the aqueous cleavage of the Si-Ge bond of SiF3-Ge(GeH3)3 (a cluster model of SiGe) by F⁻, 3 further explicit waters, etchant at 1 mol/L, associative path / ωB97M-V/SMD//B3LYP-D4 (remark: this method missed its lab check; no saddle was found, so a constrained structure stands in for it) / Gibbs energy of the first transition state relative to the separated reactants (Si-F forms, 25 °C) 31.3 kJ/mol
In-Ga-Zn oxide (amorphous, 1:1:4 metal atomic ratio), O atom (bonded to 4 Zn; 3.51 Å from the defect) at an O vacancy holding one H (charge -1; as H on metal; the missing O was bonded to 1 In and 2 Zn; nearest metals Zn at 1.6 Å, Zn at 1.8 Å, In at 1.8 Å, In at 2.8 Å and Zn at 2.8 Å) / r2SCAN meta-GGA (remark: not checked against measurements; a learned potential made the glass; metals trap two of the electrons, and in HSE06 such forms are almost never as stable as charge +1; without the cell's charged background, about 0.2 eV higher per unit of positive charge; with the core hole its sign may differ) / initial-state O 1s binding-energy shift (relative to its element's mean in the defect-free film) 0.50 eV / initial-state O 1s binding-energy shift (relative to the same atom without the defect) -0.14 eV